Calculated properties

r²SCAN+rVV10//rev-vdW-DF2 predicts that the elementary step H2O* → OH* + H* on O-covered Mo(110) with 10.7 preadsorbed O atoms per nm² (surface cell area 1.12 nm²) (remark: the same calculation in rev-vdW-DF2 missed its lab check on clean surfaces' barriers; the layer has a lower arrangement that the search missed; counts from the reactant's rearranged layer) has a difference in gas-referenced transition-state energy between the covered and clean surfaces (covered − clean) of 0.28 eV. r²SCAN+rVV10//rev-vdW-DF2 gives the reaction MoF6* + H* → MoF5* + HF* on Si-terminated tetragonal MoSi2(112) precovered with 7.3 H per nm² (surface cell area 1.24 nm²) (remark: the same calculation in rev-vdW-DF2 missed its lab check on clean surfaces' barriers; a lower path, on which other bonds change too, may exist; the clean surface's value is doubtful; it binds differently on the clean surface) a difference in gas-referenced transition-state energy between the covered and clean surfaces (covered − clean) of 0.92 eV. optB88-vdW//rev-vdW-DF2 predicts that the reaction Ru(acac)3* → Ru(acac)2* + acac* on Ru(0001) precovered with 5.0 H per nm² (1.59 nm² cell, acac: acetylacetonate) (remark: the same calculation in rev-vdW-DF2 missed its lab check on clean surfaces' barriers; the search may have missed a lower arrangement of the layer; DFT didn't follow the whole path; the clean surface's value is doubtful) has a difference in gas-referenced transition-state energy between the covered and clean surfaces (covered − clean) of 0.15 eV. optB88-vdW//rev-vdW-DF2 predicts that the reaction Ir(acac)3* + O* → Ir(CH3C(O)CC(CH3)O)(acac)2* + OH* on Ir(111) precovered with 5.0 O per nm² (1.61 nm² cell, acac: acetylacetonate) (remark: the same calculation in rev-vdW-DF2 missed its lab check on clean surfaces' barriers; the barrier may be too high, as the path starts above the reactants' lowest state; the clean surface was searched harder than the layer; the clean surface's cell may differ in width) has a difference in gas-referenced transition-state energy between the covered and clean surfaces (covered − clean) of 0.22 eV. rev-vdW-DF2 gives the surface reaction Al(CH3)3(ads) → Al(CH3)2(ads) + CH3(ads) on Rh(111) at an initial CH3 coverage of 7.0 nm⁻² (surface cell area 1.01 nm²) (remark: this method missed its lab check on clean surfaces' barriers; the saddle has no imaginary mode on a rigid slab; the saddle is mainly another motion than the bond's breaking; it binds differently on the clean surface) a difference in gas-referenced transition-state energy between the covered and clean surfaces (covered − clean) of 2.38 eV. RPBE//rev-vdW-DF2 gives the reaction Ni(tmeda)Cl2* → Ni(CH3N(CH2)CH2CH2N(CH3)CH3)Cl2* + H* on Al/Ni-terminated NiAl(110) precovered with 12.2 Al per nm² (1.64 nm² cell, tmeda: tetramethylethylenediamine) (remark: only an estimate, as no saddle converged; may be bound too weakly, as this method favours another spin; it binds differently on the clean surface) a difference in gas-referenced transition-state energy between the covered and clean surfaces (covered − clean) of -0.95 eV.